amorphous Ga-Zn mixed oxide with a molar Ga-to-Zn ratio of 5:1, O atom (bonded to 2 Ga and 1 Zn; 3.38 Å from the defect) at interstitial H (charge +1; as a hydroxyl; nearest metals Ga at 2.3 Å, Ga at 2.4 Å, Ga at 2.7 Å, Ga at 2.9 Å and Ga at 3.0 Å)
functional: r²SCAN
remark: such values missed their lab check; a learned potential made the glass; the sign means little, as η is near 1
quadrupole coupling C_Q of ¹⁷O: -4.75 MHz
field-gradient asymmetry η: 0.93

c-BAs, interstitial hydrogen neighboring an arsenic antisite on the boron site, charge +1, atom: As with 3 B at 2.04 to 2.06 Å and 1 As at 2.35 Å, bonded to the defect's own As
functional: PBEsol ΔSCF on r2SCAN geometries
remark: such values missed their lab check; one k-point can split like atoms by about 0.3 eV
core-level As 3d binding-energy shift (relative to the perfect crystal): 0.74 eV

non-crystalline In–Ga–Zn oxide with [In]:[Ga]:[Zn] = 2:1:3, O atom (bonded to 4 In at 2.08 to 2.40 Å), defect-free, quenched sample 6
functional: HSE06 on r2SCAN geometries
remark: such values missed their lab check; a learned potential made the glass
quadrupole coupling C_Q of ¹⁷O: -2.50 MHz

Ir adatom at a close-packed Al(100) step
functional: RPBE
remark: the same calculation in r2SCAN+rVV10 missed its lab check on barriers; the adatom is metastable, as it's lower once it enters or rearranges the surface; it may sink or react before it hops
hopping barrier along the step's foot: 0.839 eV

amorphous Ga-Zn mixed oxide with a molar Ga-to-Zn ratio of 1:2, O atom (bonded to 4 Zn at 1.87 to 2.11 Å), defect-free, quenched sample 4
functional: HSE06 on r2SCAN geometries
remark: such values missed their lab check; a learned potential made the glass
quadrupole coupling C_Q of ¹⁷O: 2.71 MHz

MgO (Fm-3m), magnesium-site gold, net spin 1 μB at charge 0 and 0 μB at charge -1
functional: HISS
remark: from an extrapolated curve; such barriers missed their lab check, and real ones can be far lower
classical capture barrier from the configuration-coordinate curves (hole capture at charge -1): 1.31 eV

monoclinic HfO2 (P2_1/c), hafnium-site zirconium neighboring hafnium-site lutetium, charge 0, spin 1/2, about C1 symmetry, nucleus: O with 2 Hf at 2.11 to 2.21 Å and 1 Lu at 2.25 Å, with the most spin
functional: PBEsol on HSE06 geometries
isotropic ¹⁷O hyperfine coupling a: -16.8 MHz
axial ¹⁷O hyperfine coupling b (A∥ = a + 2b): -67.2 MHz
quadrupole coupling eQVzz/h of ¹⁷O: -7.25 MHz
net spin on the atom (in its Voronoi cell): 0.458 electrons

monoclinic ZrO2 (P2_1/c), zirconium-site yttrium neighboring zirconium-site silicon, charge -1, C1 symmetry
functional: RPBE at r2SCAN's lattice
mean distance from Si to 4 O neighbours (for the defect's Si): 1.672 Å

adsorbed (CH3)3Ga on a bare TiC(100) surface, coverage 0.82 per nm², reacted: split into GaC2H6 (on C) and CH3 (on C and Ti), 1 Ga-C bond opened
functional: vdW-DF2
remark: the same calculation in r2SCAN+rVV10 missed its lab check; other products may be lower
reactive adsorption energy from the gas (negative if exothermic): -0.84 eV

reaction Pt(CH3)2(CO)2* → Pt(CH3)2(CO)* + CO* on Si-terminated PtSi(011) (axes b < a < c) precovered with 17.7 Pt per nm², 1.58 nm² cell
functional: harmonic transition-state theory on r2SCAN+rVV10//rev-vdW-DF2
remark: the same calculation in rev-vdW-DF2 missed its lab check on clean surfaces' barriers; an adsorbed state may be short-lived; it may split as it lands; may be too fast, as any rise to the separated fragments isn't counted
log10 of the forward rate constant in s⁻¹ (200 °C): 11.9
log10 of the forward rate constant in s⁻¹ (300 °C): 12.1
log10 of the forward rate constant in s⁻¹ (400 °C): 12.2

H2SO4-assisted hydrolysis of the Si–N bond in the silicon nitride cluster model Si(NHSiH3)2(OH)-NHSiH3 in aqueous solution, 3 further explicit waters, etchant at 1 mol/L, its parts already together, associative path
functional: r2SCAN-D4/SMD//B3LYP-D4
remark: this method missed its lab check
Gibbs energy of the third intermediate relative to the separated reactants (adduct, 25 °C): -7.1 kJ/mol

4H-SiC (P63mc) with V on 1.56% of the Si sites (7.6×10²⁰ cm⁻³), periodic array of neutral dopants, site beside 4 C (quasi-cubic), at the undoped r2SCAN lattice, site symmetry m, no spin-orbit coupling
functional: TASK on r2SCAN geometries
remark: not checked against measurements; another form is close in energy, and other methods may prefer it
shift of the valence band edge on doping (aligned at the host's cores): -0.051 eV
spectral weight kept by the valence band edge: 95 %
share of the valence band edge on V: 0.9 %
spin splitting of the valence band edge (minority minus majority): 0.005 eV
shift of the conduction band edge on doping (aligned at the host's cores): -0.017 eV
spectral weight kept by the conduction band edge: 62 %

amorphous Si4O5N2, reaction Si-N + HBr → Si-Br + H-N of one molecule with one Si-N bond, at one 1.73 Å bond picked as typical, with the attacked Si bonded to 2 O and 2 N, and the leaving N to 3 Si at angles of 123° and 125° to the bond
functional: transition-state theory on r2SCAN+rVV10
remark: not checked against measurements; a learned potential made the glass; may be several orders of magnitude too high; rough, as the saddle's unstable mode wasn't resolved; the attacked bond doesn't fully break; no tunnelling or back reaction
log10 of the rate constant in s⁻¹ (once the molecule is beside the bond, 25 °C): 3.1
log10 of the rate per bond in s⁻¹ (in equilibrium with the gas at 1 bar, 25 °C): -20.4

Ag_Ni defect at a site 3.4 Å under the (100) surface of ferromagnetically ordered Ni
functional: BEEF-vdW on rescaled rev-vdW-DF2 geometries
remark: the same calculation in rev-vdW-DF2 missed its lab check on pure metals
substitution energy (Ag taken from solid Ag, Ni returned to ferromagnetic solid Ni): 1.17 eV
segregation energy (from the like site 5.2 Å deep, negative if this site is favored): 0.00 eV

cubic GaAs, gallium-site silicon neighboring arsenic-site oxygen, charge -1, spin 1/2, about Cs symmetry, nucleus: Ga with 4 As at 2.46 to 2.48 Å, 4.48 Å from the atom with the most spin, mean of 2 alike
functional: r2SCAN on HSE06 geometries
remark: this charge is never the stable one; the isotropic part lacks core polarization; in a test radical the isotropic part was over 25% off the all-electron value
isotropic ⁶⁹Ga hyperfine coupling a: 171 MHz
axial ⁶⁹Ga hyperfine coupling b (A∥ = a + 2b): 6.19 MHz

hexagonal GaN, gallium-site calcium, charge 0, spin 1/2, about Cs symmetry, nucleus: Ga with 4 N at 1.93 to 1.95 Å, 4.67 Å from the atom with the most spin, mean of 2 alike
functional: DD-PBE0 on HSE06 geometries
quadrupole coupling eQVzz/h of ⁶⁹Ga: -5.34 MHz
net spin on the atom (in its Voronoi cell): 0.004 electrons

HfZrO4 (Pc), hafnium-site chromium, net spin 1 μB at charge +1 and 2 μB at charge 0
functional: HSE
remark: such values missed their lab check
emission width at 0 K (electron capture at charge +1): 0.55 eV

gas-phase dissociative ionization e⁻ + GeMe3(OMe) → GeMe2(OMe)⁺ + CH3 + 2 e⁻
functional: CCSD(T)//ωB97X-D3(BJ)
remark: not checked against measurements
thermochemical threshold energy at 0 K: 9.78 eV

F-43m InSb containing 9.0×10²⁰ cm⁻³ of Mg_In defects (6.25% of In sites), periodic array of neutral dopants, at the undoped r2SCAN+rVV10 lattice, no spin-orbit coupling
functional: TASK on r2SCAN geometries
remark: not checked against measurements
shift of the valence band edge on doping (aligned at the host's cores): 0.046 eV
spectral weight kept by the valence band edge: 99 %
share of the valence band edge on Mg: 0.3 %
shift of the conduction band edge on doping (aligned at the host's cores): 0.234 eV
spectral weight kept by the conduction band edge: 93 %
share of the conduction band edge on Mg: 0.7 %

bare (10-10)-oriented AlN surface, ordered monolayer of the carboxylic acid C9H18O2 (R-COOH → RCOO* + H*, R = octyl, H* on a surface anion), 2.59 molecules per nm², 2 per cell
functional: rev-vdW-DF2
number of gauche bonds in the tails: 0 per cell
mean number of bonds to the surface: 2 per molecule
mean bond length from the molecule's O to the surface's Al: 1.88 Å

amorphous Ga-Zn oxide (Ga:Zn = 2:1), Ga atom (bonded to 4 O; 3.20 Å from the defect) at an O vacancy (charge +2; the missing O was bonded to 2 Ga and 1 Zn; nearest metals Zn at 2.6 Å, Zn at 3.0 Å, Ga at 3.1 Å, Ga at 3.2 Å and Ga at 3.6 Å)
functional: r²SCAN
remark: such values missed their lab check; a learned potential made the glass
quadrupole coupling C_Q of ⁷¹Ga: 14.9 MHz
field-gradient asymmetry η: 0.55

sphalerite-structure AlN:(Zn,Ge) with 12.5 at.% Zn and 12.5 at.% Ge relative to all cations, stress-free, one quasi-random Al36Zn6Ge6N48 cell
functional: DFT-LDA
remark: not checked against measurements
energy relative to the wurtzite phase: -9.7 meV per formula unit

In adatom at a close-packed Rh(100) step
functional: r2SCAN+rVV10
remark: the program warned about an electronic state; the slab's magnetism may be an artefact
energy at the step's foot relative to the terrace: -0.446 eV

H adsorbed on Ru(10-10), the most weakly bound atom of an adsorbed layer of 10.1 H atoms/nm² (7 per cell), with the others left on the surface, most stable site
functional: rev-vdW-DF2
vibrational frequency of H in the fixed host (lowest of three modes): 582 cm⁻¹
vibrational frequency of H in the fixed host (middle of three modes): 816 cm⁻¹
vibrational frequency of H in the fixed host (highest of three modes): 1162 cm⁻¹